{"compound": "a-Ta2O5 (4.7 OH/nm²)", "system": "reaction SiMe2(NMe2)2 → SiMe2(NMe2)* + NMe2* (SiMe2(NMe2)2 = bis(dimethylamino)dimethylsilane), A = 1.27 nm² per cell", "method": "r2SCAN+rVV10", "remark": "one patch of a glass that a learned potential made; the slab has a lower form", "Bader charge on the reacting Ta atom in the transition state [e]": 3.00, "Bader charge on the reacting O atom in the transition state [e]": -1.33, "Bader charge on the reacting Si atom in the transition state [e]": 3.04, "Bader charge on the reacting N atom in the transition state [e]": -1.34}